A N-on-O substitution in Y6In2CO (Fm-3m, #225) (substituted fraction x = 1/4) was studied in r2SCAN meta-GGA, where its substitution energy E_sub equals 2.3 eV.
A Pd-on-Al substitution (13-fold site) in Fe3Al2Si3 (P-1, #2) (substituted fraction x = 1/8) was studied in DFT-LDA (remark: doubtful: it includes the strain energy of another functional's geometry), where its substitution energy E_sub equals 1.3 eV.
Within DFT (PBEsol), Cl substituting for O (site 4 of 5) in Na2H4NiSe2O10 (P-1) (1 in 20) is found to have a substitution energy E_sub of 1.6 eV.
Lu substituting for Y (14-fold site) in Mg3Y4Ir (P4/mmm) (1 in 16) was studied in r²SCAN+SOC (remark: doubtful: it includes the strain energy of another functional's geometry), where its substitution energy E_sub equals 0.1 eV.
A Zn-on-Ir substitution in L10 VIr (P4/mmm, #123) (substituted fraction x = 1/16) was studied in MS-B86bl (remark: doubtful: it includes the strain energy of another functional's geometry), where its substitution energy E_sub equals 0.8 eV.
Within MACE-MPA-0+D3(BJ) (machine-learned potential), a Zn-on-In substitution (site 2 of 3) in In5GaN6 (P2, #3) (substituted fraction x = 1/10) is found to have a substitution energy E_sub of 0.4 eV.
Within rVV10, Li substituting for Ta (site 2 of 2) in 4Hb-TaS2 (P63/mmc) (1 in 12) is found to have a substitution energy E_sub of 2.1 eV.
W substituting for Ti (site 2 of 3) in Ti3TaGa2N2 (P3m1) (1 in 12) was studied in DFT (PBEsol), where its substitution energy E_sub equals 2.2 eV.
A Zn-on-Pd substitution in La2CoPdC (P4/mmm, #123) (substituted fraction x = 1/6) was studied in r2SCAN meta-GGA, where its substitution energy E_sub equals 0.9 eV.
Within SevenNet-l3i5 (machine-learned potential), a F-on-O substitution in double perovskite Ba2LaIrO6 (R-3, #148) (substituted fraction x = 1/18) is found to have a substitution energy E_sub of -1.3 eV.
A Mg-on-Zn substitution in UNi4Zn (F-43m, #216) (substituted fraction x = 1/4) was studied in r2SCAN meta-GGA, where its substitution energy E_sub equals 0.3 eV.
Cu substituting for Au in Nb2Ru2Au (P4/mbm) (1 in 6) was studied in HSE06 hybrid DFT, where its substitution energy E_sub equals 0.8 eV.
Within HSE06 hybrid DFT, Ti substituting for La in LiLa2FeO6 (R-3) (1 in 8) (remark: not the ground state) is found to have a substitution energy E_sub of 1.7 eV.
A Sb-on-S substitution in WMoSSe3 (Pmm2, #25) (substituted fraction x = 1/8) was studied in HSE06+D3(BJ), where its substitution energy E_sub equals 2.7 eV.
A W-on-Zr substitution in ordered Hf1.5Zr0.5Rh (P4mm, #99) (substituted fraction x = 1/4) was studied in r²SCAN+SOC, where its substitution energy E_sub equals 1.2 eV.
A Hf-on-Zr substitution in ordered ZrSb0.5P0.5 (P63/mmc, #194) (substituted fraction x = 1/16) was studied in r²SCAN-L (remark: doubtful: it includes the strain energy of another functional's geometry), where its substitution energy E_sub equals 0.4 eV.
A Ru-on-Fe substitution in V2MoFe (Fm-3m, #225) (substituted fraction x = 1/8) was studied in DFT (PBEsol), where its substitution energy E_sub equals -0.3 eV.
A Co-on-W substitution (6-fold site) in W2As3 (C2/m, #12) (substituted fraction x = 1/12) was studied in HSE06 hybrid DFT (remark: doubtful: it includes the strain energy of another functional's geometry), where its substitution energy E_sub equals 0.8 eV.
An Ir-on-Pt substitution (site 3 of 4) in Mg2RuPt9 (P4/mmm, #123) (substituted fraction x = 1/18) was studied in r2SCAN meta-GGA, where its substitution energy E_sub equals 0.7 eV.
A Cd-on-In substitution in ordered PdIn0.75Al0.25 (R3, #146) (substituted fraction x = 1/12) was studied in SevenNet-l3i5 (machine-learned potential), where its substitution energy E_sub equals 0.2 eV.
Within MACE-MPA-0 (machine-learned potential), a vanadium-on-Ti substitution in TiPdGe (P31m, #157) (substituted fraction x = 1/9) is found to have a substitution energy E_sub of 1.1 eV.
Within r2SCAN meta-GGA, a Hg-on-Ga substitution (site 3 of 3) in YCu6Ga6 (C2/m, #12) (substituted fraction x = 1/12) is found to have a substitution energy E_sub of 0.9 eV.
A Co-on-Nb substitution (site 2 of 2) in niobium diselenide (P63/mmc, #194) (substituted fraction x = 1/12) was studied in rVV10, where its substitution energy E_sub equals 2.3 eV.
A Be-on-Pt substitution (site 3 of 3) in tetragonal Pt3Al (P4/mbm, #127) (substituted fraction x = 1/24) was studied in MACE-MPA-0 (machine-learned potential), where its substitution energy E_sub equals -0.3 eV.
Within r2SCAN meta-GGA, a Ta-on-Sc substitution (13-fold site) in Sc3Ge2 (R-3, #148) (substituted fraction x = 1/18) is found to have a substitution energy E_sub of 1.4 eV.
Within r²SCAN+D3(BJ), a Ga-on-Si substitution in wurtzite-kesterite copper zinc silicon sulfide (substituted fraction x = 1/4) (remark: doubtful: it includes the strain energy of another functional's geometry) is found to have a substitution energy E_sub of 0.3 eV.
Within HSE06 hybrid DFT, a Si-on-As substitution (next to 6 Nb) in TaNbCAs (P-6m2, #187) (substituted fraction x = 1/8) is found to have a substitution energy E_sub of 0.5 eV.
A Hg-on-Zn substitution (next to 6 Cu and 6 Zn) in Cu4Zn5 (I4/mmm, #139) (substituted fraction x = 1/15) was studied in r2SCAN meta-GGA, where its substitution energy E_sub equals 0.9 eV.
Within PET-OMat-S (machine-learned potential), a Sb-on-Te substitution (site 2 of 4) in WMoS2Te2 (Pm, #6) (substituted fraction x = 1/8) (remark: doubtful: it includes the strain energy of another functional's geometry) is found to have a substitution energy E_sub of 0.9 eV.
An Ag-on-Ru substitution in RuNiCu (P3m1, #156) (substituted fraction x = 1/9) was studied in DFT (PBEsol) (remark: doubtful), where its substitution energy E_sub equals 0.6 eV.
Within rev-vdW-DF2, Pt substituting for Al in B2 PdAl (Pm-3m) (1 in 16) (remark: doubtful: it includes the strain energy of another functional's geometry) is found to have a substitution energy E_sub of 0.4 eV.
Within r2SCAN meta-GGA, a Mo-on-Ti substitution in Zr3Ti3Ge2P (P-62m, #189) (substituted fraction x = 1/9) is found to have a substitution energy E_sub of 1.0 eV.